LC-ωPBE-D3(BJ)/SMD//B3LYP-D4 gives the aqueous cleavage of the Si-N bond of SiF3-NHSiH3 (a cluster model of silicon nitride) by water (helped by F⁻) (3 further explicit waters, etchant at 1 mol/L, associative path) (remark: this method missed its lab check) a free energy of adduct intermediate IM3 with respect to the isolated reactants at 25 °C of -53.9 kJ/mol, a ΔG‡ of TS4 (Si–F bond scission) measured from the separated reactants at 25 °C of 17.5 kJ/mol, a relative Gibbs energy of intermediate 4 (adduct, 25 °C, separated reactants taken as zero) of -19.7 kJ/mol, a Gibbs energy of the fifth transition state relative to the separated reactants (Si-O forms, 25 °C) of 2.1 kJ/mol, a free-energy difference at 25 °C (fifth intermediate, an adduct, minus separated reactants) of -27.3 kJ/mol and a Gibbs energy of the sixth transition state relative to the separated reactants (Si-N breaks and H transfer, 25 °C) of -9.6 kJ/mol. PBE0-D3(BJ)//ωB97X-D3(BJ) gives the gas-phase ion-pair formation e⁻ + GaMe(iBu) → Ga(iBu)⁺ + CH3⁻ + e⁻ (remark: not checked against measurements) a thermochemical onset at 0 K of 8.65 eV. r²SCAN with semicore states predicts that an O atom (bonded to 3 Ga at 1.84 to 2.03 Å) in amorphous oxide of Ga and Zn in the atomic ratio 5:1 (pristine, quenched model 1) (remark: such values missed their lab check; a learned potential made the glass) has a ¹⁷O NMR quadrupolar coupling parameter C_Q of 5.34 MHz. r²SCAN+rVV10 predicts that one Co atom on unsupported monolayer hexagonal BN containing a Stone-Wales defect (as adsorbed, bottom-side approach) (remark: this method missed its lab check; the atom heals the defect) has a z − z_mid, with z_mid the mid-plane of the sheet of -1.81 Å. r²SCAN predicts that a freestanding 1.71-nm-thick (110)-oriented thin film of nickel silicide (NiSi2) [No. 225] (9 monolayers) (remark: this method missed its lab check on elements' work functions) has an electron work function of 4.64 eV. transition-state theory on r²SCAN+rVV10 gives tricarbonyl(trimethylenemethane)ruthenium adsorbed on a full inhibitor layer of benzotriazole (bound by benzotriazole + NH2* → C6H4N3* + NH3; 3.4 per nm²) on amorphous Si3N4 with 4.3 NH2 and 4.3 NH per nm² (1.16 nm² cell) (remark: not checked against measurements; one patch of a glass that a learned potential made; the slab has a lower form; with estimated vibrations) a molecular desorption activation energy from the local Arrhenius slope at 250 °C of 0.50 eV, a log10 of the desorption prefactor of the molecularly adsorbed species in s⁻¹ at 250 °C of 17.6, a log10 of the molecular desorption rate constant in s⁻¹ at 150 °C of 11.6 and a log10 of the molecular desorption rate constant in s⁻¹ at 250 °C of 12.8. rev-vdW-DF2 predicts that solid Al2(tBu)4(N2H4)(N2H2) (2 formula units per primitive cell of the C2/c molecular crystal) (remark: this method missed its lab check on differences between like compounds; this functional's sublimation energies depend on the pseudopotentials) has a static-lattice sublimation energy of 200.5 kJ/mol, a subl. enthalpy (298 K, ΔE_static − 2RT approximation) of 195.5 kJ/mol, an E(unrelaxed isolated molecule) − E(crystal per molecule) of 262.9 kJ/mol and a conformational energy change from the in-crystal to the relaxed gas-phase geometry of -62.5 kJ/mol. PBEsol gives the band of the umbrella of SiH3 bonded to Si (one mode per cell) at the reacting site after the step SiH4(g) → SiH3* + H* (at two neighbouring top atoms (bare Si and bare Si)) on otherwise H-covered Si(111) (1.2 nm² cell) (remark: not checked against measurements; the product may have lower forms) an out-of-plane IR intensity per cell of 91 km/mol. r²SCAN gives an In atom (bonded to 6 O at 2.12 to 2.25 Å) in amorphous In-Ga-Zn oxide (In:Ga:Zn = 1:3:2) (defect-free, quenched sample 3) (remark: such values missed their lab check, which had only other elements; a learned potential made the glass) a quadrupole coupling constant C_Q of ¹¹⁵In of 112 MHz and an EFG asymmetry parameter η of 0.50. r²SCAN + harmonic transition-state theory gives an interfacial Si dangling bond with two Si and one Ge neighbours at HfO2/SiO2 on Si0.75Ge0.25(001) coherently strained to Si (0.4 Å into the Si0.75Ge0.25 from interface 1, the upper (001) face of Si0.75Ge0.25 against SiO2, total charge +1, reaction: Si-H + H in a bond of the channel → bare Si + H2) (remark: one path at one site in one model; only H's modes are counted; no tunnelling; the same calculation in HSE06 missed its lab check) a kinetic isotope effect on the reverse rate constant, k_H/k_D, at 125 °C of 2.5 and a kinetic isotope effect on the reverse rate constant, k_H/k_D, at 400 °C of 2.2. harmonic transition-state theory on RPBE//rev-vdW-DF2 predicts that the reaction Ta(N(CH3)2)2(NH)* → Ta(N(CH3)2)(NH)* + N(CH3)2* on N-terminated ε-TaN(10-11) has a log10(k_1/s⁻¹), forward step, T = 200 °C of 1.7, a log10(k_1/s⁻¹), forward step, T = 300 °C of 3.7, a log10(k_1/s⁻¹), forward step, T = 400 °C of 5.1 and a log10 k_b (s⁻¹ per site, unit coverages) at 300 °C of 7.6. r²SCAN-D4//PBE0-D3(BJ) predicts that the gas-phase reaction SiMe3(NEt2) + NH3 → SiMe2(NH2)(NEt2) + CH4 (remark: not checked against measurements; the barrier from the reactants' complex may be much higher) has a one-step barrier height in enthalpy at 298 K with respect to the free reactants of 202.5 kJ/mol. HSE06 predicts that an O vacancy near the SiO2/Si0.75Ge0.25(110) interface, with Si0.75Ge0.25 strained to Si (within a-SiO2, 0.6 Å beyond interface 2, first shell of 2 Si) (remark: one site in one model; one charge is only metastable; this method missed its lab check) has a Fermi level position above the Si0.75Ge0.25 VBM where the stable charge state changes between +1 and 0 of -2.79 eV, a depth of the (+1/0) level below the Si0.75Ge0.25 conduction band minimum of 3.69 eV, a (+1/0) charge transition level above the VBM of amorphous SiO2 of 1.08 eV and a trap level (+1/0) below E_C of a-SiO2 of 6.40 eV. LAK on r²SCAN geometries gives an O atom (bonded to 1 In, 1 Ga and 2 Zn; 2.73 Å from the defect) at an O vacancy holding one H (charge -1; as H on metal; the missing O was bonded to 1 In, 2 Ga and 1 Zn; nearest metals Ga at 1.8 Å, In at 2.0 Å, In at 2.2 Å, Zn at 2.5 Å and In at 3.2 Å) in amorphous mixed oxide of indium, gallium and zinc in the atomic proportions 1:2:1 (remark: such values missed their lab check; a learned potential made the glass; the structure isn't a minimum in HSE06; metals trap two of the electrons, and in HSE06 such forms are almost never as stable as charge +1) a ¹⁷O NMR quadrupolar coupling parameter C_Q of -2.17 MHz. r²SCAN-D4//PBE0-D3(BJ) gives the gas-phase reaction Se(CF3)Cl → SeCl + CF3 an enthalpy of bond dissociation at 298 K of 231.0 kJ/mol. r²SCAN-D4/SMD//B3LYP-D4 gives Si-C bond breaking by acid hydrolysis (H3O⁺, aqueous) in the Si(OH)3-CH3 cluster model of a low-dielectric-constant organosilicate (1 M etchant, +3 explicit H2O, dissociative route) (remark: this method missed its lab check; probably too high, as the hydronium must stay beside the bond) a free energy of activation ΔG_act (25 °C, max. rise from reactants or any prior minimum) of 159.2 kJ/mol and a log₁₀(k_TST/s⁻¹) per bond (25 °C, [etchant] = 1 M) of -15.1. r²SCAN+rVV10 predicts that H/In2O3(111) (bixbyite, 2.3 atoms nm⁻² adsorbed on the clean surface) (1.78 nm² surface cell) (remark: electrons probably enter the slab's conduction band, so it's sensitive to the cell and method; from a provisional projection) has a ⟨ICOHP⟩ of intact In–O back bonds, before modification, surface In sites taking up 1 added H of -3.87 eV and a ⟨ICOHP⟩ of intact In–O backbonds, after modification, surface In with 1 added H of -2.93 eV. r²SCAN molecular dynamics predicts that one impact of a neutral 6.8 eV Xe atom on bare (111) face of Pt (incident axis tilted 45° from the surface normal, two top-layer Pt atoms 0.89 and 1.11 Å off axis, slab T = 0 K) (remark: one trajectory, not a mean) has a maximum penetration depth of Xe below the topmost surface atom (negative if above it) of -1.93 Å, a distance of closest approach between the projectile and any Pt atom of 2.12 Å and a peak recoil kinetic energy of any single Pt atom in the slab of 2.22 eV. RPBE//r²SCAN+rVV10 gives hydroxylated monoclinic HfO2 (-111) slab, 2.3 terminal OH and 2.3 bridging OH per nm², 3.1 OH per nm² replaced by F (1.31 nm² surface cell) a change in vacuum level on surface modification, aligned to the potential in the slab interior of 0.55 eV. r²SCAN + T-matrix and Boltzmann transport gives magnesium at an interstitial site (Mg_{i}) in ZB GaAs (charge state +2, free-carrier scattering neglected, defect concentration 1 × 10²⁰ cm⁻³) (remark: this method missed its lab check on dopants that give free carriers; the defect's scattering is probably a little low) a relative decrease in lattice thermal conductivity κ_L at 300 K of 29 % and an additional thermal resistivity at 300 K of 9.7 m K/kW. r²SCAN + harmonic transition-state theory gives interstitial oxygen diffusion in titanium nitride (Ti2N) [No. 136] (fastest direction: [001]) (remark: not checked against measurements; one saddle of the network is mostly a move of host atoms, with an assumed prefactor) a log10 of the diffusion coefficient in m²/s at 100 °C of -13.5, a log10 of the diffusion coefficient in m²/s at 400 °C of -10.5, a log10 of the diffusion coefficient in m²/s at 800 °C of -9.1, an effective activation energy of diffusivity, −k_B d(ln D)/d(1/T), at 400 °C of 0.50 eV and a log10 of the diffusion pre-exponential factor D_0 (m²/s) at 400 °C of -6.8. r²SCAN on r²SCAN+rVV10 geometries gives a surface Ir atom (bonded to 9 Ir, and to Si of the adsorbate; 0.1 Å above the adsorbate-free surface's top heavy atom) beside the adsorbed product of the step SiHMe3 → SiMe3* + H* on Ir(111) (clean surface) (at a coverage of 0.98/nm²) (remark: the product may have lower forms) a ground-state QTAIM charge of Ir of -0.53 e and a Bader charge on core-ionised Ir, counting the hole's positive charge of -0.64 e. scalar-relativistic Hartree-Fock predicts that an isolated pair of neutral Ge and Zr atoms (lowest electronic state found, head-on collision, by centre-of-mass energy) (remark: not checked against measurements) has a r_min(E = 1 eV) of 2.068 Å, a r_min(E = 3 eV) of 1.923 Å, a r_min(E = 10 eV) of 1.667 Å, a r_min(E = 30 eV) of 1.403 Å, a r_min(E = 100 eV) of 1.105 Å and a r_min(E = 300 eV) of 0.845 Å. harmonic transition-state theory on r²SCAN+rVV10//rev-vdW-DF2 predicts that the reaction HF* + O* → OH* + F* on Rh(111) (remark: the same calculation in rev-vdW-DF2 missed its lab check on barriers; a lower minimum lies just before the saddle; the slab's lower magnetic state isn't used) has a log10 of the forward rate coefficient in s⁻¹ per surface site at 200 °C, for unit coverages of the reactants of 12.3, a log10 of the forward rate coefficient in s⁻¹ per surface site at 300 °C, for unit coverages of the reactants of 12.0 and a log10 of the forward rate coefficient in s⁻¹ per surface site at 400 °C, for unit coverages of the reactants of 11.8. r²SCAN+rVV10 gives the reaction Hf(NMe2)4 → C8H23HfN4* + H* (by C-H scission; Hf(NMe2)4 = tetrakis(dimethylamido)hafnium) at a full inhibitor layer of acetylacetone (enol) (bound by Hacac → C5H7O2* + ½ H2; 2.5 per nm²) on bare Ru(0001) (1.57 nm² cell) (remark: the inhibitors move aside, over an unknown barrier) a QTAIM charge of the reacting C atom at the transition state of 0.57 e and a QTAIM charge of the reacting H atom at the transition state of -0.17 e. HSE06 predicts that near-interface Al_Ga plus H in an a-HfO2/a-InGaZnO4 stack (at a depth of 1.0 Å in amorphous InGaZnO4 from interface 1) (remark: one site in one model; shallow levels aren't counted) has a lowest-formation-energy charge state across the whole amorphous InGaZnO4 band gap of 1 e. PBE0-D3(BJ)//ωB97X-D3(BJ) predicts that the gas-phase dissociative ionization e⁻ + SeH(SiMe3) → Se(SiMe3) + H⁺ + 2 e⁻ (remark: not checked against measurements) has a thermochemical onset at 0 K of 16.84 eV. rev-vdW-DF2 predicts that the dissociation of adsorbed H2O into adsorbed OH and H on Mo(110) with 2.3 preadsorbed Cp ligands per nm² (surface cell area 1.75 nm²) (remark: this method missed its lab check on clean surfaces' barriers; the clean surface's cell may differ in width) has a ΔΔE_TS (covered − clean, each vs. gas phase) of 0.07 eV. PBEsol on HSE06 geometries gives a nitrogen–vacancy defect pair (N_{O}–V_{O}) in Si2N2O [No. 36] (charge +2, spin 1/2, about Cs symmetry, nucleus: Si with 4 N at 1.68 to 1.75 Å, 1.68 Å from the atom with the most spin, mean of 2 alike) a net unpaired spin inside the atomic Voronoi polyhedron of 0.001 electrons. harmonic transition-state theory on RPBE//rev-vdW-DF2 gives the scission of surface-bound PO into adsorbed O and P on the Si-terminated (011) plane of IrSi (Miller indices referred to axes with b < a < c) a log10(k_1/s⁻¹), forward step, T = 200 °C of 0.0, a log10(k_1/s⁻¹), forward step, T = 300 °C of 2.3, a log10(k_1/s⁻¹), forward step, T = 400 °C of 4.0 and a log10 k_b (s⁻¹ per site, unit coverages) at 300 °C of 12.4. HSE06 (relaxed in HSE06) gives an O vacancy holding two H in amorphous In-Zn oxide (In:Zn = 1:2) (mean over sites) (remark: a learned potential made the glass; not checked against measurements; a larger cell would probably lower r2SCAN's barrier at some sites) a lowest single-step E_a (2 M–H → H2, q = 0) of 1.26 eV and a metal-to-oxygen transfer barrier for one of two metal-bound H (lowest single hop, giving M–H and OH, charge state 0) of 1.14 eV. RPBE gives a single Ru adatom on Cu(111) under 1.5% of biaxial compression (remark: the same calculation in r2SCAN+rVV10 missed its lab check on metal adatoms) an atomic adsorption energy with respect to the isolated atom (negative means binding) of -2.704 eV.